r2SCAN run on Pd3Bi (I-4, no. 82) finished: net magnetic moment μ = 0.00 μ_B/atom
PBE+U linear response, mean field run on Fe3TiO6 (P-1, no. 2), transition: Néel finished: mean-field T_N from linear-response exchange constants = 541 K